DFT results

With r²SCAN, we obtain for an ordered alloy with La on 1 of 16 Mo sites in Mo (Im-3m) (neutral Mo15La cell of symmetry Pm-3m, in tension along [100], other stresses relaxed) a true stress at 1% tensile strain of 3.52 GPa, a true stress at 2.5% tensile strain of 8.48 GPa, a true stress at 5% tensile strain of 15.7 GPa, a true stress at 7.5% tensile strain of 21.1 GPa, a true stress at 8.8% tensile strain of 22.9 GPa and a true stress at 10% tensile strain of 23.9 GPa.

Calculations on N on C's site with added H (charge +2; 0.5 Å into the 4H-SiC from the interface; nearest its centre are Si at 1.0 Å, O at 1.1 Å and H at 1.8 Å) in a stack of heterostructure of SiO$_{2}$ on 4H-SiC with (11$\bar{2}$0) substrate orientation with PBEsol on HSE06 geometries (remark: atoms' shifts narrowly missed their lab check; one small model of the interface) yield a defect-induced initial-state O 1s core-level shift for one atom 2.9 Å from the defect center of 1.33 eV, a defect-induced initial-state Si 2p core-level shift for one atom 3.1 Å from the defect center of 0.94 eV, a defect-induced initial-state Si 2p core-level shift for one atom 3.2 Å from the defect center of 1.08 eV, a defect-induced initial-state Si 2p core-level shift for one atom 3.5 Å from the defect center of 1.53 eV, a defect-induced initial-state C 1s core-level shift for one atom 3.6 Å from the defect center of 0.94 eV and a defect-induced initial-state O 1s core-level shift for one atom 3.6 Å from the defect center of 1.00 eV.